Computed values

| Formula | Symmetry | Method | Remark | Result |
|---|---|---|---|---|
| Sr2NF | R-3m | r2SCAN+rVV10 | - | lowest optical vibration 111 cm⁻¹; highest vibration at Γ, with the longitudinal shift 486 cm⁻¹; total width of the hyperbolic ranges 292 cm⁻¹ |
| C2 O7 Ti2 | P-1, no. 2 | r2SCAN+rVV10 | - | net magnetic moment 0.00 μB per atom |
| As1 S1 Th1 | P4/nmm, no. 129 | phonons alone in PBEsol, at 300 K | - | mean free path of electrons at 300 K 8.5 nm |
| Cs1 Ru1 Sb3 Zr3 | P6_3/m, no. 176 | r2SCAN+rVV10 | - | volume 32.0 Å³ per atom |
| Cl1 Ga4 P3 S1 | Pca2_1, no. 29 | r2SCAN+D4 | or more | hole mass in the heaviest direction 50 mₑ |
| B3 K1 Na2 O6 | P1, no. 1 | DFT-r2SCAN | - | static dielectric constant 6.8 |
| As1 H2 K1 | P2_1, no. 4 | G0W0 with spin-orbit coupling | - | calculated band gap 4.07 eV |
| S5 Sc4 Tb1 | C2/m, no. 12 | DFT-r2SCAN | - | volume 18.4 Å³ per atom |